Simulation summary

crystal, symmetry, case, theory, remark, substitution energy [eV]
clinoenstatite-type magnesium metagermanate, -, "Zn(Mg) (site 1 of 2), 1-in-8 replacement", HSE06, -, 3.0
YZr₂N₃, "I4/mmm, #139", "P(N) (next to 1 Y and 5 Zr), 1-in-15 replacement", MACE-MPA-0 (machine-learned potential), -, 1.5
MoO3-II, P21/m, "Ga substituting for Mo, 1 in 8", HSE06, doubtful: it includes the strain energy of another functional's geometry, 4.1
Ta₂GaC MAX phase, "P6₃/mmc, #194", "Y(Ta), 1-in-16 replacement", HSE06, -, 0.5
CrNi₃, "P4/mmm, #123", "Co(Ni) (next to 12 Ni), 1-in-27 replacement", r²SCAN, doubtful: the cell isn't fully relaxed, -2.3
HfV₃O₈, "Pmmm, #47", "Fe(V) (site 1 of 3), 1-in-9 replacement", r2SCAN+rVV10, doubtful: it includes the strain energy of another functional's geometry, 3.3
Mg₅Si₃, "I4/mcm, #140", "Pb(Mg) (5-fold site), 1-in-40 replacement", GGA-PBEsol, -, 0.7
Mg2TiIr5B2, P4/mbm, "Ag substituting for Ir (4-fold site), 1 in 20", r2SCAN+SOC, doubtful: it includes the strain energy of another functional's geometry, 2.3